Computed values

| compound | space group | case | functional | remark | net spin moment [μ_B/atom] |
|---|---|---|---|---|---|
| Nb₃Fe₃Ni₃In₂Ga | Imm2 | - | HSE06 | doubtful: the cell isn't fully relaxed | 0.58 |
| L10-ordered IrMn | - | +2.25% uniaxial deformation along [001], cell otherwise fixed | SCAN | - | 0.00 |